Calculated properties

NaLi₂MnO₄ [Pmn2₁] by r2SCAN+U → total magnetic moment per atom 0.25 Bohr magnetons per atom
BaSc2F8 [C2/m] by DFT (r2SCAN) → second-order elastic constant C11 216 GPa, second-order elastic constant C12 59.6 GPa, second-order elastic constant C13 73.4 GPa, second-order elastic constant C22 194 GPa, second-order elastic constant C23 75.9 GPa, second-order elastic constant C33 177 GPa